* AlCuNiZr (F-43m, cubic): PBEsol elastic tensor component C44 62.76 GPa, free-carrier plasma energy averaged over all directions 3.476 eV, product of resistivity and electron mean free path, averaged over directions 16.92 10⁻¹⁶ Ω m², Poisson's ratio (Hill) 0.350, speed of sound (longitudinal, polycrystalline) 5.655 km s⁻¹, transverse elastic wave velocity in the polycrystal 2.717 km s⁻¹
* Fe2SnGe (P4/mmm): LDA cell volume per atom 12.9 Å3/atom
* Te2AsPCl2 (Pm, monoclinic): PBEsol+D3 TeAsCl–TePCl mixing energy (P3m1 endmembers as reference) 2.525 meV/atom
* InFe2Nb (Fm-3m, cubic): PBEsol cell volume per atom 13.9 Å3/atom
* MoMg3P4 (Pmn2_1, orthorhombic): r²SCAN minimum optical phonon frequency ω_min at the Γ point (imaginary modes negative) 62.63 1/cm
* Hf5GeN8 (R-3m, rhombohedral): r²SCAN me* 0.29 m_0
* ZnCaO2 (Cmcm, orthorhombic): DD-RSH-CAM computed direct gap Eg,dir 5.174 eV
* CuAl (P6/mmm, hexagonal), ε_[1-100] = -1.2%, uniaxial: TM D(E) averaged from about 0.2 eV below to about 0.2 eV above EF 0.304 states/eV per atom, energy difference ΔE with respect to the unstrained lattice 0.909 meV/atom, stress along the uniaxial loading direction (positive for tension) -1.416 GPa
* GeBi2SeTe3 (R3m): BEEF-vdW minimum optical phonon frequency ω_min at the Γ point (imaginary modes negative) 28.77 1/cm
* Y2C3N6 (C2/m, monoclinic): PBEsol (remark: doubtful) hole eff. mass (directional harmonic avg.) 1.456 m_0
* ZnRbSb (P-6m2, hexagonal): r²SCAN me* 0.07 m_0
* AlAu3Sc4 (R-3m, rhombohedral), at a pressure of 3 GPa: vdW-DF3-opt2 D(E) averaged from about 0.2 eV below to about 0.2 eV above EF 0.744 states/eV per atom
* Al2Cu2Te2SeS (P1, triclinic): PBEsol cell volume per atom 22.9 Å3/atom
* Li2KAs (R-3m, rhombohedral): PBEsol hole eff. mass (directional harmonic avg.) 0.306 m_0, Hill-averaged shear modulus GH 15.80 GPa, Hill Young's modulus EH 37.85 GPa, elastic tensor component C11 77.57 GPa, elastic tensor component C12 10.96 GPa
* Hg3NI3 (Pm, monoclinic): HSE06 (remark: without LO-TO splitting) maximum zone-center phonon frequency (no LO-TO splitting) 546 1/cm
* SnAuCu (F-43m, cubic): r²SCAN+D3(BJ) (remark: doubtful: it includes the strain energy of another functional's geometry) formation energy -0.02 eV per atom
* Sn3Cd2O8 (C2/m, monoclinic), at a pressure of 3 GPa: r²SCAN minimum optical phonon frequency ω_min at the Γ point (imaginary modes negative) 102.7 1/cm, average ε∞ 3.955, mean long-wavelength refractive index 1.989
* ZrTa2N (P4/nmm): vdW-DF2 D(E) averaged from about 0.2 eV below to about 0.2 eV above EF 0.694 states/eV per atom
* TaMoRuPt (Pmmm): r²SCAN cell volume per atom 15.4 Å3/atom
* PdKRbBr4 (Pmmm, orthorhombic): PET-OMAD-S+D3(BJ) (machine-learned potential) bulk modulus 15 GPa
* Ag3Pt (Pm-3m, cubic): LDA cell volume per atom 15.7 Å3/atom
* In4NSb3 (Pmm2, orthorhombic): PBEsol D(E) averaged from about 0.2 eV below to about 0.2 eV above EF 0.143 states/eV per atom
* NiPdCaP2 (I-4m2, tetragonal), ε_[001] = +2.4%, uniaxial: PBEsol cell volume per atom 15.2 Å3/atom
* Ga2CuCo (I-4m2, tetragonal): PBEsol bulk modulus 159 GPa